DFT results

Within DD-RSH-CAM, a chlorine interstitial defect ($\mathrm{Cl_{i}}$) in α-BeO (remark: a lower state may be missing; the guest may have taken a host atom's site; the carriers may be the host's own; a charge may not be stable; the host's gap may be too wide; this method missed its lab check) is found to have a transition level ε(+3/+1) measured from the VBM of 0.93 eV and a transition level ε(+3/+1) measured down from the CBM of 10.75 eV.
Within HSE06 ΔSCF on r2SCAN+rVV10 geometries, a Ga atom (in a molecule with no bond to the surface; bonded to 3 C) of intact adsorbed GaEt3 on CH$_{3}$-functionalized a-SiO$_{2}$ with 4.1 Si-CH$_{3}$ sites per nm² (areal coverage of 0.69 per square nanometer) (remark: its lab check passed, but had no case like this; one small patch, and a learned potential made the glass; its calibration, in a metal, may not carry over) is found to have a Ga 2p3/2 binding energy (referenced to the vacuum level of the adsorbate-free surface, calibrated to one measured line) of 1121.25 eV.
cation-deficient wurtzite Al$_{0.75}$Sc$_{0.25}$N with 4.17% of cation sites vacant to compensate O on 12.5% of anion sites (σ = 0, Al$_{34}$Sc$_{12}$N$_{42}$O$_{6}$ SQS (one configuration), lowest path found for P reversal of 48 f.u., no constraint on the path) was studied in PBEsol (remark: not checked against measurements), where its polarization reversal barrier equals 65.7 meV per formula unit.
the first intermediate in the aqueous cleavage of the Si-Ge bond of Si(GeH3)(OH)2-GeH3 (a cluster model of SiGe) by water (helped by NH3) (3 further explicit waters, etchant at 1 mol/L, associative path; at this point: adduct) was studied in B3LYP-D4/C-PCM, where its Si-Ge bond distance (bond to the leaving group) equals 2.402 Å.
Within HSE06, Sb on Ge's site in free-standing monolayer GeS (puckered) is found to have a charge state with the lowest formation energy at midgap E$_{F}$ of 1 e, a stable charge state, max. of 1 e and a q$_{min}$ (stable charge states) of -1 e.
Within HSE06 on r2SCAN+rVV10 geometries, a 5-layer stack of MoS2 in AbA BcB CbC AcA CbC stacking (site letters run upward through the stack, cations lowercase and anions uppercase) (remark: not checked against measurements) is found to have a calculated band gap of 1.50 eV.
Within ωB97X-D3(BJ), the transition state of the gas-phase reaction Hf(CH3O)3Cp + Si(NH2)4 → Hf(NHSi(NH2)3)(CH3O)3 + CpH (singlet path; second reactant: a molecular model of an amino group; surface modeled: silicon nitride) (remark: another of the model's groups binds in the highest saddle, which may lie too low) is found to have an incipient H–C bond distance of 1.32 Å and a MBO of the forming H–C bond of 0.58.
Within RPBE//r2SCAN+rVV10, the reaction Ti(NMe2)3* → Ti(NMe2)2* + NMe2* (further dissociation; following Ti(NMe2)4 → Ti(NMe2)3* + NMe2*; the grafted Ti is bonded to three Ru of the surface) on bare Ru(0001) facet (lateral cell area of 1.01 nm²) (remark: not checked against measurements) is found to have a reaction energy (ΔE$_{rxn}$) of 0.56 eV and a ΔE$_{r}$ to the product at the lowest-energy site found of 0.04 eV.
InGaZnO4 (R3m) with Sb on 11.1% of the In sites (1.4×10²¹ cm⁻³) (crystal with Ga and Zn in separate layers, periodic array of neutral dopants, at the undoped r2SCAN lattice, no spin-orbit coupling) was studied in TASK on r2SCAN geometries (remark: not checked against measurements), where its mean energy of the Sb p level in the conduction band (above the valence band edge) equals 5.98 eV, its bottom of the Sb p level in the conduction band (above the valence band edge) equals 5.72 eV, its top of the Sb p level in the conduction band (above the valence band edge) equals 6.26 eV, its filling of the Sb p level in the conduction band equals 0.0 % and its share on Sb of the Sb p level in the conduction band equals 39 %.
Within transition-state theory on optB88-vdW//r2SCAN+rVV10, tetraisopropoxohafnium adsorbed on a full inhibitor layer of (dimethylamino)trimethylsilane (bound by SiMe3(NMe2) → SiC5H14N* + ½ H2; 2.0 per nm²), less one molecule per cell, on W (110), bare (slab cell with a surface area of 1.48 nm²) (remark: not checked against measurements; with estimated vibrations) is found to have an Arrhenius activation energy for molecular desorption (250 °C) of 1.36 eV, a log10 of the rate coefficient for molecular desorption in s⁻¹ at 150 °C of 3.6, a log10 of the rate coefficient for molecular desorption in s⁻¹ at 250 °C of 6.7 and a log10 of the rate coefficient for molecular desorption in s⁻¹ at 350 °C of 8.8.
Within HSE06, tetragonal ZrO$_{2}$:C (P42/nmc, C at 6.25% of cations) (zero stress, one Zr$_{30}$C$_{2}$O$_{64}$ special quasirandom structure (SQS)) (remark: not checked against measurements; the tetragonal cell is distorted, and is tetragonal only on average) is found to have a pseudocubic lattice parameter, shortest axis of 5.099 Å, an intermediate pseudocubic lattice constant of 5.103 Å and a longest pseudocubic lattice parameter of 5.199 Å.
Na solute in orthorhombic NiSi [Pnma] (element-rich limits at μ$_{i}$ = μ$_{i}$(pure element) or where a vacancy formation energy reaches zero, other compounds neglected) was studied in RPBE on r2SCAN geometries (remark: the same calculation in r2SCAN missed its lab check), where its activation energy for Si-vacancy-mediated diffusion at equilibrium under Ni-rich conditions, referenced to the most stable site equals 1.89 eV and its equilibrium activation energy for diffusion by the Si vacancy mechanism, relative to its most stable site (Si-rich limit) equals 2.82 eV.
Within transition-state theory on HSE06-D3(BJ)//r2SCAN+rVV10, the reaction O-H* + Ru(C6H6)(chd) → O-Ru(C6H6)(chd·H)* (Ru(C6H6)(chd) = (benzene)(1,3-cyclohexadiene)ruthenium) on amorphous Ta$_{2}$O$_{5}$ surface with an OH density of 4.7 nm⁻² (lateral cell area 1.27 nm², under 10 Pa of gas) (remark: r2SCAN+rVV10 missed its lab check on sticking probabilities; a lower path may exist; one patch of a glass that a learned potential made; the slab has a lower form) is found to have an Arrhenius activation energy of the surface reaction starting from the adsorbed state at 250 °C of 0.59 eV, a log10 of the rate constant from the adsorbed state in s⁻¹ at 250 °C of 6.8 and a log10 of the site-normalised forward rate (s⁻¹) at 250 °C, reverse step neglected of 4.1.
the CH$_{2}$CH adsorbate on Ir(211) was studied in rev-vdW-DF2 (remark: this method missed its lab check), where its formation energy ΔE$_{f}$ with respect to gaseous CH$_{4}$ and H$_{2}$ equals 0.74 eV.
Within DD-PBE0 on HSE06 geometries, Mg on Si's site next to O on N's site in β-Si3N4 [P63/m] (charge +1, spin 1, on the N site with 3 Si at a mean 1.74 Å, about C1 symmetry, nucleus: Si with 4 N at 1.71 to 1.74 Å, 1.74 Å from the atom with the most spin) is found to have a net spin within the atom's Voronoi cell of 0.001 electrons.
Within harmonic transition-state theory on r2SCAN+rVV10//rev-vdW-DF2, the reaction Mo((CH3)3CN)2(N(CH3)2)2* → Mo((CH3)3CN)2(CH3NCH2)(N(CH3)2)* + H* on Mo(110) precovered with 4.6 NH per nm² (lateral cell area: 1.75 nm²) (remark: the same calculation in rev-vdW-DF2 missed its lab check on clean surfaces' barriers; may be too fast, as any rise to the separated fragments isn't counted) is found to have a log10 of the forward rate coefficient in s⁻¹ at 200 °C of 9.8, a log10 of the forward rate coefficient in s⁻¹ at 300 °C of 10.5, a log10 of the forward rate coefficient in s⁻¹ at 400 °C of 10.9 and a log10 of the reactive sticking probability at 300 °C, assuming no blocking by the layer of 0.0.
Within ωB97M(2)//PBE0-D3(BJ), the gas-phase reaction La(guan)3 → La(guan)2 + guan (guan: N,N'-diisopropyl-2-dimethylamidoguanidinato) (remark: not checked against measurements; the functionals disagree widely) is found to have a bond dissociation enthalpy (BDE) at 298 K of 477.5 kJ/mol.
the (100) 180° domain wall in orthorhombic Pca21 ZrO$_{2}$ (with the tetragonal pattern reversed and the polar layers in register, strained across the polar axis by 0% along a and +1.5% along b) was studied in r²SCAN (remark: not checked against measurements), where its domain wall energy per unit area equals 291.9 mJ/m², its DW motion barrier, whole wall one step, O crossing the cation plane equals 13.8 mJ/m² and its ΔP across the domain wall (oxygen crossing the cation plane) equals 137.9 μC cm⁻².
an isolated pair of neutral Nb and Pd atoms (lowest electronic state found, spin-unrestricted) was studied in scalar-relativistic r2SCAN, where its expectation value of the total spin-squared operator S² at r = 0.3 Å equals 0.76, its expectation value of the total spin-squared operator S² at r = 0.35 Å equals 3.76, its expectation value of the total spin-squared operator S² at r = 0.4 Å equals 0.75, its expectation value of the total spin-squared operator S² at r = 0.45 Å equals 1.41, its expectation value of the total spin-squared operator S² at r = 0.5 Å equals 8.75 and its expectation value of the total spin-squared operator S² at r = 0.6 Å equals 8.75.
Within r2SCAN+rVV10 with HSE06 band edges, a boron interstitial defect ($\mathrm{B_{i}}$) in α-SnO (chemical potentials referenced to the elemental phases) (remark: an unsure finite-size correction; a lower state may be missing; not checked against measurements) is found to have a formation energy with the Fermi level at midgap of 1.47 eV and a ground-state defect charge for E$_{F}$ − E$_{V}$ = E$_{g}$/2 of 1 e.
Within r²SCAN, an O atom (bonded to 1 Ga and 2 Zn at 1.79 to 1.96 Å) in amorphous In-Ga-Zn oxide (In:Ga:Zn = 1:1:4) (defect-free, quenched sample 3) (remark: such values missed their lab check; a learned potential made the glass) is found to have a ¹⁷O quadrupolar coupling constant C_Q of 4.30 MHz and an EFG asymmetry parameter η of 0.56.
free-standing 2H-MoSe$_{2}$ monolayer with Ni at the Se site was studied in HSE06 (remark: the defect holds the carrier little better than the perfect sheet does; such values missed their lab check), where its transition level ε(−1/−2) measured from the VBM equals 2.47 eV, its transition level ε(−1/−2) measured down from the CBM equals -0.49 eV and its Fermi-level position of the -1/-2 charge-state transition, with the vacuum level as zero equals -3.25 eV.
Within r²SCAN, an O atom (neighbours Ga at 1.85 Å (which has 4 O), Ga at 1.86 Å (4 O), Zn at 2.22 Å (4 O), Zn at 2.24 Å (4 O); 2.52 Å from the defect) at an O vacancy holding one H (charge +1; as H on metal; the missing O was bonded to 1 Ga and 3 Zn; nearest metals Ga at 1.7 Å, Zn at 2.1 Å, Zn at 2.1 Å, Zn at 2.3 Å and Ga at 3.0 Å) in amorphous InGaZnO_x (In/Ga/Zn molar ratio 1/3/2) (remark: not checked against measurements; a learned potential made the glass; without the cell's charged background, about 0.2 eV higher per unit of positive charge; with the core hole its sign may differ) is found to have an O 1s XPS binding energy shift (initial-state approximation) referenced to the mean of all O sites in the defect-free film of 0.63 eV and an initial-state oxygen 1s core-electron binding energy minus that of the same atom without the defect of 0.58 eV.
The reaction Y* + SiCl4(g) → [1 Si in Y's place, with 1 Cl adsorbed]* + YCl3(g) at a top Y atom (originally bonded to 5 O) on bare bixbyite Y2O3(111) (1.94 nm² cell) was studied in rev-vdW-DF2//r2SCAN+rVV10 (remark: not checked against measurements), where its conversion-step reaction energy (negative = exothermic) equals -1.63 eV.
Ti-doped antipolar orthorhombic Pbca Hf$_{0.5}$Zr$_{0.5}$O$_{2}$ with 6.25% of the cation sites occupied by Ti (epitaxial constraint: polar phase (001), biaxial strain +2%, orientation of lowest energy for this phase, 1 SQS, Hf$_{15}$Zr$_{15}$Ti$_{2}$O$_{64}$) was studied in r²SCAN (remark: not checked against measurements), where its pseudocubic lattice parameter, shortest axis equals 4.926 Å, its intermediate pseudocubic lattice constant equals 5.131 Å and its longest pseudocubic lattice parameter equals 5.370 Å.
the aqueous cleavage of the Si-Sb bond of SiH2(OH)-SbH2 (a cluster model of antimony-doped silicon) by water (3 further explicit waters, in pure water, direct path with no adduct) was studied in r2SCAN-D4/SMD//B3LYP-D4 (remark: this method missed its lab check), where its ΔG‡ at 25 °C (maximum rise in G from the reactants or any prior minimum) equals 55.7 kJ/mol and its base-10 logarithm of the per-bond Eyring rate (s⁻¹) in neat water at 25 °C equals 3.0.
Within transition-state theory on rev-vdW-DF2//r2SCAN+rVV10, the reaction [C5H13O2Si]* + Ru(tmm)(CO)3 → [C5H13O2Si]Ru(tmm)(CO)2* + CO (Ru(tmm)(CO)3 = tricarbonyl(trimethylenemethane)ruthenium) at a full inhibitor layer of trimethoxy(propyl)silane (bound by Si(nPr)(OMe)3 + H* → SiC5H13O2* + CH4O; 2.0 per nm²) on amorphous TiO$_{2}$ surface with an OH density of 4.1 nm⁻² (lateral cell area 1.46 nm², under 10 Pa of gas) (remark: not checked against measurements; an unconfirmed saddle; one patch of a glass that a learned potential made; with estimated vibrations) is found to have a log10 of the net turnover frequency in s⁻¹ at 150 °C, neglecting competing reactions of -14.9, a log10 of the net turnover frequency in s⁻¹ at 250 °C, neglecting competing reactions of -12.2 and a log10 of the net turnover frequency in s⁻¹ at 350 °C, neglecting competing reactions of -10.4.
Within r2SCAN+rVV10, wurtzite Al0.67Sc0.33N with Y on 8.33% of the cation sites (stress-free, one quasi-random Al28Sc16Y4N48 cell) is found to have an effective coordination number of Al of 4.0, a mean Al bond length of 1.915 Å, an effective coordination number of Sc of 4.0, a mean Sc bond length of 2.087 Å, an effective coordination number of Y of 4.1 and a mean Y bond length of 2.215 Å.
the gas-phase dissociative ionization e⁻ + InMe(SH) → InMe⁺ + SH + 2 e⁻ was studied in PBE0-D3(BJ)//ωB97X-D3(BJ) (remark: not checked against measurements), where its thermochemical threshold at 0 K equals 9.20 eV.
A Cl atom (bonded to Si and Co of the surface) of reacted TaCl5 (split into Cl3Ta (on Co and Si), Cl (on Si) and Cl (on Co and Si)) on bare CoSi$_{2}$(111) slab whose topmost trilayer is Si–Co–Si (areal coverage of 0.91 per square nanometer) was studied in RPBE ΔSCF on r2SCAN+rVV10 geometries (remark: its lab check passed, but had no case like this; other products may be lower), where its Cl 2p3/2 core-level binding energy relative to E$_{F}$ (calibrated against one experimental peak) equals 198.75 eV.
The reaction O-H* + O-Hf(NMe2)3* → (O)2Hf(NMe2)2* + HNMe2 (later ligand exchange; following O-H* + Hf(NMe2)4 → O-Hf(NMe2)3* + HNMe2; the grafted Hf is bonded to two O and one OH of the surface) on hydroxylated m-HfO$_{2}$(001) (7.6 bridging OH nm⁻²) (lateral cell area of 1.06 nm²) was studied in r2SCAN+rVV10, where its TS distance between the H and N atoms that become bonded equals 1.51 Å, its transition-state interatomic distance of the O–H bond broken in the reaction equals 1.10 Å, its R(Hf-N) in the transition-state geometry, shorter of the two bonds broken equals 2.18 Å, its TS bond length of the longer of the two Hf–N bonds that are cleaved equals 4.87 Å and its lower limit of the transition-state imaginary frequency equals 576 cm-1.
Within PBE0-D3(BJ)//ωB97X-D3(BJ), gaseous HfCl3(dmp) (name: trichloro(3-dimethylaminopropyl)hafnium) (remark: not checked against measurements) is found to have a vertical ionization potential of 9.05 eV, an adiabatic ionization energy of 7.82 eV, an electron affinity E(optimized neutral) − E(optimized anion) of 0.32 eV and a first VDE of the corresponding monoanion of 1.01 eV.